First-principles data

[r²SCAN+U] InRhPuO6 [No. 163]: principal EFG component V_zz at the O site = -8.35 ×10²¹ V/m², EFG asymmetry parameter η at the O site = 0.67, magnitude of e²qQ/h at the O site = 5.17 MHz, highest nuclear quadrupole resonance frequency of oxygen = 1.44 MHz
[r2SCAN] Sc2Fe3Al [R-3m]: principal EFG component V_zz at the Al site = -1.56 ×10²¹ V/m², EFG asymmetry parameter η at the Al site = 0.00, magnitude of e²qQ/h at the Al site = 5.54 MHz, highest nuclear quadrupole resonance frequency of aluminum = 1.66 MHz
[r²SCAN+rVV10] C12H13ClN2OS [P-1]: principal EFG component V_zz at the O site = -15.7 ×10²¹ V/m², EFG asymmetry parameter η at the O site = 0.07, magnitude of e²qQ/h at the O site = 9.69 MHz, highest nuclear quadrupole resonance frequency of oxygen = 2.90 MHz, principal EFG component V_zz at the S site = 19.9 ×10²¹ V/m², EFG asymmetry parameter η at the S site = 0.80
[r2SCAN] Mg2IrH5 [No. 107]: principal EFG component V_zz at the Mg site = -0.62 ×10²¹ V/m², EFG asymmetry parameter η at the Mg site = 0.64, magnitude of e²qQ/h at the Mg site = 2.97 MHz, highest nuclear quadrupole resonance frequency of magnesium = 0.835 MHz
[r2SCAN] GdVO4 [No. 125]: principal EFG component V_zz at the Gd site = 12.3 ×10²¹ V/m², EFG asymmetry parameter η at the Gd site = 0.00, magnitude of e²qQ/h at the Gd site = 378 MHz, highest nuclear quadrupole resonance frequency of gadolinium = 189 MHz, principal EFG component V_zz at the V site = -7.38 ×10²¹ V/m², EFG asymmetry parameter η at the V site = 0.00
[r²SCAN+U] Sr2ScCrO6 [No. 12]: principal EFG component V_zz at the Sr site = 1.21 ×10²¹ V/m², EFG asymmetry parameter η at the Sr site = 0.89, magnitude of e²qQ/h at the Sr site = 8.91 MHz, highest nuclear quadrupole resonance frequency of strontium = 1.38 MHz, principal EFG component V_zz at the Sc site = 0.95 ×10²¹ V/m², EFG asymmetry parameter η at the Sc site = 0.38
[r2SCAN] Ca2SbO2Se2 [C2/m]: principal EFG component V_zz at the Ca site = 3.17 ×10²¹ V/m², EFG asymmetry parameter η at the Ca site = 0.97, magnitude of e²qQ/h at the Ca site = 3.13 MHz, highest nuclear quadrupole resonance frequency of calcium = 0.602 MHz, principal EFG component V_zz at the Sb site = -6.56 ×10²¹ V/m², EFG asymmetry parameter η at the Sb site = 0.75
[r2SCAN] Pd3Cu2Sn [Cmmm]: principal EFG component V_zz at the Sn site = 1.83 ×10²¹ V/m², EFG asymmetry parameter η at the Sn site = 0.78
[r2SCAN] Rb2SrThO4 [No. 10]: principal EFG component V_zz at the Sr site = 9.58 ×10²¹ V/m², EFG asymmetry parameter η at the Sr site = 0.29, magnitude of e²qQ/h at the Sr site = 70.6 MHz, highest nuclear quadrupole resonance frequency of strontium = 11.7 MHz, principal EFG component V_zz at the Th site = 52.9 ×10²¹ V/m², EFG asymmetry parameter η at the Th site = 0.12
[r2SCAN] RaC2O4·H2O [No. 12]: principal EFG component V_zz at the C site = 3.76 ×10²¹ V/m², EFG asymmetry parameter η at the C site = 0.24
[r²SCAN+rVV10] TlBeGaBr4 [P21/m]: principal EFG component V_zz at the Ga site = 2.94 ×10²¹ V/m², EFG asymmetry parameter η at the Ga site = 0.45, magnitude of e²qQ/h at the Ga site = 12.1 MHz, highest nuclear quadrupole resonance frequency of gallium = 6.27 MHz
[r2SCAN] CrIrPt2 [P4mm]: principal EFG component V_zz at the Cr site = -1.40 ×10²¹ V/m², EFG asymmetry parameter η at the Cr site = 0.00, magnitude of e²qQ/h at the Cr site = 5.08 MHz, highest nuclear quadrupole resonance frequency of chromium = 2.54 MHz
[r2SCAN] Ti4Mo2C3P3 [C2/c]: principal EFG component V_zz at the Mo site = 2.06 ×10²¹ V/m², EFG asymmetry parameter η at the Mo site = 0.86, magnitude of e²qQ/h at the Mo site = 1.09 MHz, highest nuclear quadrupole resonance frequency of molybdenum = 0.296 MHz
[r2SCAN] Y2Pt3CuAl4 [No. 115]: principal EFG component V_zz at the Y site = 4.73 ×10²¹ V/m², EFG asymmetry parameter η at the Y site = 0.15, principal EFG component V_zz at the Cu site = 1.37 ×10²¹ V/m², EFG asymmetry parameter η at the Cu site = 0.00, magnitude of e²qQ/h at the Cu site = 7.27 MHz, highest nuclear quadrupole resonance frequency of copper = 3.64 MHz
[r2SCAN] RbLiCmO3 [No. 63]: principal EFG component V_zz at the Rb site = 5.09 ×10²¹ V/m², EFG asymmetry parameter η at the Rb site = 0.20, magnitude of e²qQ/h at the Rb site = 16.4 MHz, highest nuclear quadrupole resonance frequency of rubidium = 8.27 MHz, principal EFG component V_zz at the Li site = 0.13 ×10²¹ V/m², EFG asymmetry parameter η at the Li site = 0.17
[r2SCAN] Ca2NiZn3Ga4 [No. 115]: principal EFG component V_zz at the Ca site = 0.68 ×10²¹ V/m², EFG asymmetry parameter η at the Ca site = 0.75, magnitude of e²qQ/h at the Ca site = 0.674 MHz, highest nuclear quadrupole resonance frequency of calcium = 0.136 MHz
[r²SCAN+U+rVV10] AgMn5Cl12 [No. 12]: principal EFG component V_zz at the Ag site = 13.1 ×10²¹ V/m², EFG asymmetry parameter η at the Ag site = 0.03
[r2SCAN] ScNbB3 [No. 63]: principal EFG component V_zz at the Sc site = 1.18 ×10²¹ V/m², EFG asymmetry parameter η at the Sc site = 0.19, magnitude of e²qQ/h at the Sc site = 6.30 MHz, highest nuclear quadrupole resonance frequency of scandium = 1.34 MHz, principal EFG component V_zz at the Nb site = 6.15 ×10²¹ V/m², EFG asymmetry parameter η at the Nb site = 0.38
[r²SCAN+U] MnW3(PO4)6 [No. 146]: principal EFG component V_zz at the Mn site = 0.49 ×10²¹ V/m², EFG asymmetry parameter η at the Mn site = 0.00, magnitude of e²qQ/h at the Mn site = 3.90 MHz, highest nuclear quadrupole resonance frequency of manganese = 1.17 MHz
[r2SCAN] Rb2MgHF3 [No. 71]: principal EFG component V_zz at the Rb site = 0.38 ×10²¹ V/m², EFG asymmetry parameter η at the Rb site = 0.30, magnitude of e²qQ/h at the Rb site = 1.24 MHz, highest nuclear quadrupole resonance frequency of rubidium = 0.629 MHz, principal EFG component V_zz at the Mg site = -0.95 ×10²¹ V/m², EFG asymmetry parameter η at the Mg site = 0.36
[r2SCAN] SrRhPdAs2 [No. 119]: principal EFG component V_zz at the Sr site = -1.64 ×10²¹ V/m², EFG asymmetry parameter η at the Sr site = 0.00, magnitude of e²qQ/h at the Sr site = 12.1 MHz, highest nuclear quadrupole resonance frequency of strontium = 2.01 MHz, principal EFG component V_zz at the Rh site = 2.08 ×10²¹ V/m², EFG asymmetry parameter η at the Rh site = 0.00
[r2SCAN] CaZn(AsO4)F [No. 15]: principal EFG component V_zz at the F site = 6.76 ×10²¹ V/m², EFG asymmetry parameter η at the F site = 0.91
[r²SCAN+rVV10] BaZnBiF [No. 129]: principal EFG component V_zz at the F site = -0.29 ×10²¹ V/m², EFG asymmetry parameter η at the F site = 0.00
[r2SCAN] Pd5Ga [No. 65]: principal EFG component V_zz at the Ga site = 1.50 ×10²¹ V/m², EFG asymmetry parameter η at the Ga site = 0.88, magnitude of e²qQ/h at the Ga site = 6.20 MHz, highest nuclear quadrupole resonance frequency of gallium = 3.48 MHz
[r2SCAN] Ni7Sn2SiP2 [I4/mmm]: principal EFG component V_zz at the Sn site = 7.72 ×10²¹ V/m², EFG asymmetry parameter η at the Sn site = 0.00, principal EFG component V_zz at the Si site = -0.09 ×10²¹ V/m², EFG asymmetry parameter η at the Si site = 0.00, principal EFG component V_zz at the P site = -4.08 ×10²¹ V/m², EFG asymmetry parameter η at the P site = 0.00
[r2SCAN] BaPt2SnAs [No. 11]: principal EFG component V_zz at the Ba site = -5.11 ×10²¹ V/m², EFG asymmetry parameter η at the Ba site = 0.20, magnitude of e²qQ/h at the Ba site = 29.2 MHz, highest nuclear quadrupole resonance frequency of barium = 14.7 MHz, principal EFG component V_zz at the Sn site = 4.31 ×10²¹ V/m², EFG asymmetry parameter η at the Sn site = 0.04
[r²SCAN+rVV10] CsCrSnS4 [Pm]: principal EFG component V_zz at the Cs site = -14.6 ×10²¹ V/m², EFG asymmetry parameter η at the Cs site = 0.45, magnitude of e²qQ/h at the Cs site = 1.21 MHz, highest nuclear quadrupole resonance frequency of cesium = 0.254 MHz, principal EFG component V_zz at the Cr site = 0.54 ×10²¹ V/m², EFG asymmetry parameter η at the Cr site = 0.38
[r2SCAN] Na2SbO(OH)5 [No. 2]: principal EFG component V_zz at the Sb site = -11.1 ×10²¹ V/m², EFG asymmetry parameter η at the Sb site = 0.25, magnitude of e²qQ/h at the Sb site = 146 MHz, highest nuclear quadrupole resonance frequency of antimony = 43.2 MHz
[r2SCAN] Ti6ZnAl5 [Cmmm]: principal EFG component V_zz at the Zn site = -5.43 ×10²¹ V/m², EFG asymmetry parameter η at the Zn site = 0.02, magnitude of e²qQ/h at the Zn site = 16.0 MHz, highest nuclear quadrupole resonance frequency of zinc = 4.80 MHz
[r2SCAN] Sr2Pt4ZnSi3 [No. 115]: principal EFG component V_zz at the Sr site = -1.88 ×10²¹ V/m², EFG asymmetry parameter η at the Sr site = 0.90, magnitude of e²qQ/h at the Sr site = 13.9 MHz, highest nuclear quadrupole resonance frequency of strontium = 2.15 MHz, principal EFG component V_zz at the Zn site = 3.85 ×10²¹ V/m², EFG asymmetry parameter η at the Zn site = 0.00
[r2SCAN] MgNi2Ga5 [No. 71]: principal EFG component V_zz at the Mg site = 2.06 ×10²¹ V/m², EFG asymmetry parameter η at the Mg site = 0.57, magnitude of e²qQ/h at the Mg site = 9.93 MHz, highest nuclear quadrupole resonance frequency of magnesium = 2.82 MHz, principal EFG component V_zz at the Ni site = 1.80 ×10²¹ V/m², EFG asymmetry parameter η at the Ni site = 0.60
[r²SCAN+rVV10] RbBiHgTe3 [No. 63]: principal EFG component V_zz at the Rb site = 0.49 ×10²¹ V/m², EFG asymmetry parameter η at the Rb site = 0.85, magnitude of e²qQ/h at the Rb site = 1.57 MHz, highest nuclear quadrupole resonance frequency of rubidium = 0.877 MHz, principal EFG component V_zz at the Bi site = 14.8 ×10²¹ V/m², EFG asymmetry parameter η at the Bi site = 0.15